Crystal & Space group & measured & Functional & Result \\
\hline
hexagonal lanthanum chloride & - & electronic permittivity 3.71 (hexagonal, single crystal, along c, IR reststrahlen reflection fit), refractive index 1.9 (at 335 nm, at emission peak wavelength) & PBEsol & frequency of the lowest Γ-point optical mode (negative values denote imaginary frequencies) 83.53 cm-1; ε$_∞$ (isotropic average) 3.921; isotropically averaged refractive index n(λ → ∞) 1.980; n$_e$ − n$_o$ 0.091 \\
BeHg$_2$Te$_3$ & Imm2 & - & PET-OMat-S (machine-learned potential) & frequency of the lowest Γ-point optical mode (negative values denote imaginary frequencies) 24.32 cm-1 \\